DFT results

crystal & space group & case & method & remark & result \\
\hline
MnAl₂Ge & - & (001) surface slab, ≈8-Å-thick layer with the outermost Al substituted by In, indices in the ordered crystal's lattice basis & PBEsol+DMFT & - & largest lasting moment of a d shell in the paramagnet 2.393 μB; largest instantaneous moment of a d shell 2.825 μB \\
Ti2V2W3 & R-3m & neutral Ti vacancy, 28-atom cell & r2SCAN meta-GGA & - & mean outward shift of the defect site's first shell of neighbours -0.048 Å; largest shift of a host atom 0.267 Å \\
(010) ordered TlCl₀.₆Br₀.₄ surface & C2/m, monoclinic & slab thickness = 4.4 Å & vdW-DF2 & - & ionization potential 5.94 eV \\
Ti₂Au & I4/mmm, tetragonal & - & EAM (force field) & doubtful: it relaxed to a cell whose proportions differ from the given one's by over 8% & lowest optical phonon at the zone centre (negative if imaginary) 95.55 cm⁻¹ \\
HfWCr₄ & F-43m, cubic & neutral Cr vacancy, 24 atoms per supercell & DFT (PBEsol) & - & density of states within about 0.4 eV of the Fermi level 0.925 states/eV per atom \\
Zr₂VNi₃ & R-3m, rhombohedral & neutral Zr vacancy, 24 atoms per supercell & MS1 & - & density of states within about 0.4 eV of the Fermi level 0.956 states/eV per atom; spin polarisation near the Fermi level 5.79 %; net spin moment of the cell 7.243 μB; largest spin moment on one atom 1.332 μB \\
AgAu3Hg4S4 & P-1 & - & DFT (PBEsol) & - & bulk modulus 33 GPa \\
perovskite scandium chromite & - & neutral Cr vacancy, relative to the pure elements, supercell of 40 atoms & HSE06 hybrid DFT & not the ground state; doubtful: it includes the strain energy of another functional's geometry & formation energy 7.75 eV \\
Mg2Zn3SSe4 & R3m & (11-20) surface, 6.0 Å film & EV93 & - & ionization potential 5.51 eV \\
SrMgCdSbBi & Cm & - & r2SCAN meta-GGA & - & volume 31.4 Å³/atom \\
YPdGa₂ & Cmcm, orthorhombic & neutral antisite Pd on the Y sublattice, relative to the pure elements, supercell of 32 atoms & DFT (PBEsol) & - & formation energy 2.21 eV \\
Hg2PCl2 & C2/m & Cu substituting for Hg (next to 1 Cl and 1 P), 1 in 12 & HSE06 hybrid DFT & - & computed gap between filled and empty levels 1.517 eV; net spin moment of the cell 1 μB; largest spin moment on one atom 0.602 μB \\
ordered MgPbSe₁.₅Te₀.₅ & P1, triclinic & neutral Mg vacancy (next to 5 Se and 1 Te), relative to the pure elements, supercell of 32 atoms & BEEF-vdW & doubtful: it includes the strain energy of another functional's geometry & formation energy 2.83 eV \\
HgZn3Te4 & Pmn21 & Bi substituting for Te (site 1 of 3), 1 in 16 & r2SCAN meta-GGA & - & lattice constant a 8.754 Å; lattice constant b 7.626 Å; lattice constant c 7.244 Å; mean distance from the doped site to its 4 nearest neighbours 2.695 Å; change in volume per atom 0.334 % \\
Cr₃MnGa₂ & P4mm, tetragonal & Ge-on-Ga substitution (next to 6 Cr, 4 Ga and 4 Mn), 1/8 substitution & r2SCAN+rVV10 & - & substitution energy 0.26 eV \\
WMo4S4Se6 & Cm & sheet, 2 layers & HSE12 & - & computed smallest direct gap 1.967 eV; hole mass (harmonic mean over directions) 1.061 m_e \\
Hf₄Pd₂Ag₅Au & I4mm, tetragonal & - & MACE-MPA-0 (machine-learned potential) & - & shear modulus (Hill average) 29.77 GPa; Young's modulus (Hill average) 83.40 GPa; highest zone-centre vibration of the computed cell 165.7 cm⁻¹; energy of mixing from Hf2PdAu3 and Hf2PdAg3 in the P4mm structure -3.534 meV/atom; Poisson's ratio (Hill average) 0.401; longitudinal speed of sound in a polycrystal 3.780 km/s \\
(101) CaCoSb₂ surface & P4/nmm, tetragonal & slab thickness = 7.8 Å & r2SCAN meta-GGA & - & surface energy 0.56 J/m2 \\
ordered Ta₀.₅Nb₀.₅As₁.₂₅P₀.₇₅ & Cm, monoclinic & neutral antisite As on the Ta sublattice (next to 4 As, 1 Nb, 4 P and 2 Ta), relative to the pure elements, supercell of 36 atoms & HSE06 hybrid DFT & - & formation energy 4.92 eV \\
NbW4S8Se2 & Cm & sheet, 2 layers & SG4 & - & work function 5.49 eV \\
BaSrSi & F-43m, cubic & - & N12-SX & - & computed band gap 0.50 eV \\
(10-10) CoPt₅ surface & P-62m, hexagonal & slab thickness = 4.1 Å & MEAM (force field) & - & surface energy 2.37 J/m2 \\
W₃FeB₃ & Cmcm, orthorhombic & vanadium-on-W substitution (15-fold site), 1/18 substitution & vdW-DF2 & - & density of states within about 0.4 eV of the Fermi level 0.529 states/eV per atom \\
WMo₂Ge₄Si₂ & Fmm2, orthorhombic & - & MACE-MPA-0 (machine-learned potential) & - & formation energy -0.18 eV/atom \\